First-principles data

We ran DD-r2SCAN on a complex of a Si antisite on the Hf site and a H interstitial in zircon-type HfSiO4 (most stable geometry for each charge state) (remark: not checked against measurements) and found that its lowest principal value of the defect elastic dipole, q = -1, Fermi energy at the valence-band maximum (expansion positive) is 8.1 eV, its middle principal elastic dipole moment at charge -1, Fermi level at VBM (sign convention: positive expands the crystal) is 14.0 eV and its maximum principal elastic dipole, charge -1, E_F − E_VBM = 0 (positive for expansion) is 18.0 eV. We ran rev-vdW-DF2 on SiI2CH3* → SiICH3* + I* on the Si/Ti-terminated C54-TiSi2(131) surface (lattice parameters a < b < c) and found that its TS Si···I distance (bond cleavage) is 3.22 Å, its absolute value of the transition-state imaginary frequency, frozen slab is 61 cm-1, its transition-state net Bader charge of the adsorbate is -0.78 e and its ZPE correction to the forward barrier is -0.01 eV. We ran ωB97X-D3(BJ) on the reactant complex of the gas-phase protolysis Ta(CH3)3Cl2 + N2H4 → Ta(NH2NH)(CH3)2Cl2 + CH4 (singlet) and found that its r_H–C (bond formed during the reaction) is 3.33 Å and its Mayer bond order of the H–C bond formed in the reaction is 0.00. When a complex of a B-on-Si substitution and a N antisite on the O site in sinoite (Si2N2O) (most stable geometry for each charge state) is calculated with DD-r2SCAN (remark: not checked against measurements), the donor level (+/0) above E_v is 1.58 eV, the pressure coefficient of ε(+1/0) − E_V is -17 meV/GPa and the d(E_C − E_T)/dp, +1/0 level is 80 meV/GPa. When a Sr-on-Al substitution in Al1 Ga3 P4 [P-43m, #215] (ordered phase of the alloy) is calculated with DD-RSH-CAM, the nearest-neighbor Sr-P distance (charge state +1) is 2.77 Å, the strontium displacement from the lattice site in the +1 charge state is 0.68 Å, the nearest-neighbor Sr-P distance (charge state 0) is 2.77 Å, the strontium displacement from the lattice site in the 0 charge state is 0.48 Å, the nearest-neighbor Sr-P distance (charge state -1) is 2.75 Å and the strontium displacement from the lattice site in the -1 charge state is 0.11 Å. We ran optB88-vdW on rev-vdW-DF2 geometries on an ordered monolayer of the carboxylic acid C7HF5O2 (R-COOH → RCOO* + ½ H2, R = pentafluorophenyl) on clean Au(111) (3.43 molecules/nm², 2 per cell) (remark: not checked against measurements; without the herringbone reconstruction) and found that its reaction energy per molecule relative to the uncoated surface and gas-phase molecules (negative = favorable) is -0.35 eV. When a Ga atom (bonded to 5 O; 3.95 Å from the defect) at interstitial H (charge -1; as a hydroxyl; nearest metals Ga at 2.4 Å, Zn at 2.5 Å, In at 2.6 Å, Zn at 2.8 Å and Zn at 2.8 Å) in amorphous In-Ga-Zn oxide (In:Ga:Zn = 1:3:2) is calculated with LAK on r2SCAN geometries (remark: such values missed their lab check; a learned potential made the glass; metals trap two of the electrons, and in HSE06 such forms are almost never as stable as charge +1), the C_Q (e²qQ/h) of ⁷¹Ga is -15.5 MHz. When the aqueous AlCl2(H2O)-PH2 + H3PO4 reaction (Al–P cleavage, AlP cluster model) (microsolvated by 3 extra waters, 1 mol/L etchant, metal binds the entering ligand first) is calculated with ωB97M-V/C-PCM//B3LYP-D4 (remark: this method missed its lab check; the vibrations don't confirm a saddle; includes the metal's uptake of water; the metal may hold too few waters), the G_rel(TS2) at 25 °C (Al–O bond making, isolated reactants = 0) is -41.3 kJ mol⁻¹. When the reaction Hf(cyclo[CCHCHCHCH])Cl* → Hf(cyclo[CCHCHCHCH])* + Cl* on Hf/N-terminated HfN(100) is calculated with rev-vdW-DF2 (remark: this method puts whole depositions too far uphill), the ΔE_rxn (species adsorbed separately) is 0.95 eV. When an isolated 1.26 nm thick (101) slab of Al3 Ru2 [I4/mmm, #139] (atomic layers: 21, termination: Al on both faces, as-cut spacing to next Al layer: 0.58 Å, temperature: 300 K, transport direction: [1-1-1]) is calculated with RPBE on rescaled r2SCAN geometries (remark: not checked against measurements), the Sharvin conductance per unit width is 5.22 G₀/nm, the conductance per unit cross-section in the ballistic limit is 0.316 ×10¹⁵ S/m², the bulk-normalized ballistic conductance per area is 0.982 and the fraction of bulk conductivity at the same constant scattering time is 0.757. We ran r2SCAN+rVV10 on r2SCAN geometries on Fe dissolved interstitially in amorphous silicon nitride SiN:H with 20% H (net charge +1, Fermi energy at midgap, cell average over ground-state sites) (remark: not checked against measurements; the glass is a bond-switching model; the glass settled further in some cells) and found that its insertion energy relative to bulk Fe is 2.19 eV and its solution energy relative to a free Fe atom is -2.69 eV. We ran r2SCAN on an isolated 0.75 nm thick (101) slab of N1 W2 [I4_1/amd, #141] (12-atomic-layer slab, W-terminated on both sides, each cut 0.94 Å above the next N/W layer) (remark: magnetic here, unlike the bulk, perhaps spuriously; functionals differ widely on its moments; another spin state competes) and found that its g(E_F), electronic density of states per atom at the Fermi level is 0.443 states/(eV atom). When a C atom (bonded to 3 H and C) of intact adsorbed EtI on bare Co(0001) (coverage 1.19 per nm²) is calculated with r2SCAN on r2SCAN+rVV10 geometries (remark: at best metastable, as a reacted form is lower; the hole is probably overscreened in this small cell), the C Bader charge (core-hole state, incl. hole charge) is -1.13 e and the ΔN_Bader of the adsorbate (core-hole state minus ground state, overestimates charge transfer) is 0.57. We ran LAK on r2SCAN geometries on an O atom (bonded to 1 In and 2 Ga at 1.90 to 2.08 Å) in a-InGaZnO (In:Ga:Zn = 1:4:1) (quenched sample no. 5, free of defects) (remark: such values missed their lab check; a learned potential made the glass) and found that its ¹⁷O C_Q is 5.08 MHz. When in-plane W diffusion in the Σ5 (210)/[001] symmetric tilt GB of BCC Mo is calculated with PBEsol (remark: the same calculation in r2SCAN missed its lab check; may depend on the cell's width), the E_segr vs the solute in its ground-state site in bulk Mo (<0 = bound) is -0.02 eV. When the perovskite modification of KTaO3 ((111) film at 0% biaxial strain, space group Pm-3m, pseudocubic axes a ≤ b ≤ c) is calculated with PBEsol (remark: not checked against measurements), the lattice constant a is 3.987 Å, the lattice parameter b is 3.987 Å, the c-axis length is 3.987 Å, the V/f.u. is 63.36 Å^3 and the average bond angle at anions shared by neighboring octahedra is 180.0 degrees.